Within r²SCAN+rVV10, the reaction O-H* + O-Ta(NMe2)4* → (O)2Ta(NMe2)3* + HNMe2 (later ligand exchange; following O-H* + Ta(NMe2)5 → O-Ta(NMe2)4* + HNMe2; the grafted Ta is bonded to one O of the surface) on OH-covered a-SiO2 with 4.1 OH nm⁻² (1.45 nm² cell) (remark: one patch of a glass that a learned potential made; the saddle may be that of another motion) is found to have a ZPE correction to E_a of 0.04 eV.